We ran PBEsol+SOC on Hf2CrN (Immm, orthorhombic) (on the lattice of Hf2TiN) and found that its net magnetic moment μ is 0.45 μB per atom.
When HfSn2SiO8 (Cmm2, orthorhombic) is calculated with DFT (r2SCAN), the volume per atom is 11.0 Å3/atom.
When CaRuNiO6 (P312, trigonal) (on the lattice of BaRuNiO6) is calculated with DFT (r2SCAN), the mean nearest-neighbour (NN) spacing is 1.970 angstrom and the mean bond length between the Ca site and its 6 nearest neighbours is 2.591 angstrom.
We ran DFT (PBEsol) on Ti2PtAl3 (R-3m, rhombohedral) and found that its second-order elastic constant C33 is 310.1 GPa, its second-order elastic constant C44 is 96.59 GPa, its VRH Poisson's ratio is 0.234, its speed of sound (longitudinal, polycrystalline) is 6.426 km/s, its transverse elastic wave velocity in the polycrystal is 3.787 km/s and its ΘD (elastic) is 502.0 K.